Computed values

Q: What does PBE0-D3(BJ)//ωB97X-D3(BJ) give for the gas-phase dissociation GaMe2(vinyl) → GaMe(vinyl) + CH3 (remark: not checked against measurements)?
A: The bond dissociation energy at 0 K is 3.16 eV.

Task: estimate the CCSD(T)//ωB97X-D3(BJ) result for the gas-phase dissociation SiF2(NEtMe) → SiF(NEtMe) + F (remark: not checked against measurements).
Answer: bond dissociation energy at 0 K 4.46 eV

Task: estimate the B2GP-PLYP-D3(BJ)//ωB97X-D3(BJ) result for the gas-phase dissociation YCl2(SMe) → YCl(SMe) + Cl (remark: not checked against measurements).
Answer: bond dissociation energy at 0 K 5.30 eV

Q: What does B2GP-PLYP-D3(BJ)//ωB97X-D3(BJ) give for Cl atom loss from gaseous CCl3I to form CCl2I (remark: not checked against measurements)?
A: The bond dissociation energy at 0 K is 2.79 eV.